Calculated properties

At the r2SCAN+D3(BJ) level, SnMgO2 (space group P2_1/m) shows a volume of 15.6 Å³/atom. At the WC level, MnP-type platinum silicide shows a density of states within about 0.2 eV of the Fermi level of 0.232 states/eV per atom. At the SevenNet-0 (machine-learned potential) level, SnSi5C3Ge3 (space group P3m1) (remark: doubtful: it relaxed to a cell whose proportions differ from the given one's by over 8%) shows a shear modulus (Hill average) of 37.41 GPa, a Young's modulus (Hill average) of 100.2 GPa, an elastic constant C11 of 145.2 GPa, an elastic constant C12 of 75.12 GPa, an elastic constant C13 of 76.28 GPa and an elastic constant C33 of 198.7 GPa. According to PET-OMat-S (machine-learned potential), Co6MoW (space group P-6m2) has a volume of 11.5 Å³/atom.